reaction Rh(CH2CHCHCH2)(Cp)* → Rh(CH2CHCHCH2)* + (Cp)* on Rh(211) precovered with 1.7 (Cp) per nm², 1.78 nm² cell / r²SCAN+rVV10//rev-vdW-DF2 (remark: the same calculation in rev-vdW-DF2 missed its lab check on clean surfaces' barriers; the layer rearranges into a higher form than its reference, and a lower one may exist; the search may have missed a lower arrangement of the layer; the slab's lower magnetic state isn't used) / Ea from the adsorbed reactant: 0.20 eV / transition-state energy referenced to the vapor-phase reactant: -3.13 eV
the reaction HCHO* → HCO* + H* on Ir(100) / RPBE//rev-vdW-DF2 / Ea from the adsorbed reactant: 0.00 eV / transition-state energy referenced to the vapor-phase reactant: -0.61 eV
reaction Ru(C2H5)Cp(CO)2* → Ru(cyclo[CCHCHCHCH])(C2H5)(CO)2* + H* on Ru(10-15) precovered with 8.9 O per nm², 1.69 nm² cell / optB88-vdW//rev-vdW-DF2 (remark: the same calculation in rev-vdW-DF2 missed its lab check on clean surfaces' barriers; the layer rearranges into a higher form than its reference, and a lower one may exist; the layer has a lower arrangement that the search missed; the search may have missed a lower arrangement of the layer) / Ea from the adsorbed reactant: 0.85 eV
CH3CH2OH* → CH2CH2OH* + H* on Mo(110) precovered with 2.7 CH2CHCH2/nm², 1.12 nm² cell / RPBE//rev-vdW-DF2 (remark: the reactant is unbound in this method, so this means little) / Ea from the adsorbed reactant: 0.96 eV